formula & case & theory & remark & result \\
\hline
pristine Si(001)(2×1) & gain peak (mostly the symmetric Ge-H stretch of GeH2 bonded to two Ge) in the infrared difference spectrum (after less before, reacting groups only, field normal to the surface, 20 cm-1 line width) of the step Ge2H6(g) → Ge2H5* + H* (at neighbouring atoms of two dimers in one row (bare Si and bare Ge)), in-plane cell area of 2.4 nm² & r2SCAN+rVV10 & not checked against measurements; the product may have lower forms & ΔI_IR gained per cell (equal-height single line) 31 km/mol \\
Al(CH₃)₂Cl on Al-terminated γ-TiAl(110) with 6.6 I nm⁻² preadsorbed & in-plane cell area 1.37 nm² & rev-vdW-DF2 & this method missed its lab check on clean surfaces; the surface itself rearranges; the layer rearranges into a higher form than its reference, and a lower one may exist; an adsorbed state may be short-lived; may include a further rebuilding of the surface; it binds differently on the clean surface & change in adsorbate binding energy from the clean surface (positive = weakened, negative = strengthened) 0.43 eV \\
bare (100)-oriented germanium surface with asymmetric dimers in a primitive (2×2) pattern & intact adsorbed AsH3, coverage = 0.78/nm2 & r2SCAN on r2SCAN+rVV10 geometries & at best metastable, as a reacted form is lower & adsorbate-induced VL shift vs. the surface before adsorption -0.60 eV \\
the aqueous cleavage of the Si-O bond of SiF3-OSiH3 (a cluster model of SiO2) by HF2⁻ & 3 further explicit waters, etchant at 1 mol/L, associative path & PBE0-D3(BJ)/SMD//B3LYP-D4 & this method missed its lab check & effective activation Gibbs energy at 25 °C (maximum rise above the lowest preceding minimum, reactants included) 25.5 kJ/mol; base-10 logarithm of the per-bond Eyring rate in s⁻¹ at 25 °C and an etchant concentration of 1 mol L⁻¹ 8.3 \\